DFT results

MnGa4 [#229], under biaxial strain of -1.2% in the (001) plane by PET-OMat-S (machine-learned potential) -> volume 17 Å³ per atom
ZnNb2Se6 [#136], pressurized to 4 GPa by MACE-MPA-0 (machine-learned potential) -> volume 23 Å³ per atom